First-principles data

Crystal  Symmetry  Case  Functional  Result
In<sub>3</sub>Al<sub>3</sub>SiS<sub>8</sub>  P222  -  GGA-PBEsol  volume 23 Å³ per atom
AcZrO2N  Pnma  -  r²SCAN  bulk modulus 178 GPa
CuBe<sub>2</sub>GaTe<sub>4</sub>  I-42m  Li at the Be position  the study of a defect (r2SCAN+rVV10, against HSE06's band edges)  defect's formation energy in mid-gap, under the growth that favours it -0.06 eV
Hf<sub>3</sub>TiN  C2/m  -  r²SCAN  net moment 0.0 μB per atom
LiAg2VS4  I-4  (001) surface  r2SCAN+rVV10  surface energy 0.4 J/m²
NaLi<sub>2</sub>Ti<sub>8</sub>Ga<sub>9</sub>  P4/nmm  -  r2SCAN+rVV10  energy of formation -0.5 eV per atom
Bi<sub>2</sub>MoO<sub>6</sub>(131) surface  Aea2  -  r²SCAN  surface energy 0.6 J/m²
InGa4As5  P21  -  r2SCAN+rVV10  energy of formation -0.4 eV per atom
Ti<sub>6</sub>Ta<sub>3</sub>Sn<sub>4</sub>C<sub>6</sub>(0001) surface  R-3m  -  r²SCAN  work function 5.0 eV
BiNb3O10  P-1  -  HSE  calculated least direct gap 2.86 eV
NiVTcO<sub>7</sub>  P2<sub>1</sub>3  -  r2SCAN+U+rVV10  shear modulus 15 GPa; Young's modulus 33 GPa
CdAl<sub>4</sub>As<sub>4</sub>Te  I-4  -  DD-RSH-CAM with spin-orbit coupling  calculated band gap 2.3 eV